DFT results

F in the symmetric tilt Σ3(111)/[1-10] GB of fcc Cu (on a Cu site at a distance of 2.1 Å from the grain boundary plane, 1 solute atom per 0.66 nm² of boundary) was studied in DFT-r2SCAN (remark: this method missed its lab check), where its solute binding energy relative to a substitutional site in bulk Cu, negative if bound equals 0.00 eV.